Calculations on the gas-phase oxidative addition Ru(PF3)4 + CH4 → RuH(CH3)(PF3)4 with ωB97X-D3(BJ) yield a q_Hirshfeld(Ru) in the first reactant of -0.05 e, a length of the reacting C–H bond in the second reactant of 1.10 Å, a MBO(C–H) for the reacting bond in the second reactant of 1.00 and a C Hirshfeld charge (reactant 2) of -0.17 e.

Calculations on the gas-phase oxygen transfer Ru(cymene) + N2O → RuO(cymene) + N2 (cymene: p-cymene) with ωB97X-V yield a q_Hirshfeld(Ru) in the first reactant of 0.19 e.